First-principles data

Task: estimate the r2SCAN result for Mo (Im-3m) (under a constant hydrostatic tension of 2 GPa, in tension along [111], other stresses relaxed, stress and strain counted from the hydrostatic state).
Answer: length of the most stretched Mo–Mo bond at 12.5% tensile strain 3.078 Å, length of the most stretched Mo–Mo bond at 15% tensile strain 3.146 Å, length of the most stretched Mo–Mo bond at 17.5% tensile strain 3.215 Å and length of the most stretched Mo–Mo bond at 20% tensile strain 3.283 Å